the aqueous cleavage of the Si-Br bond of SiH3-Br by OH⁻, 3 further explicit waters, etchant at 1 mol/L, direct path with no adduct by ωB97M-V/SMD//B3LYP-D4 (remark: this method missed its lab check; the change with temperature is unreliable; rough, as its top isn't a saddle) => Gibbs energy barrier at 80 °C (largest rise from the reactants or any minimum reached first) 37.7 kJ/mol, log10 of the Eyring rate per bond in s⁻¹ (80 °C, 1 mol/L of etchant) 7.3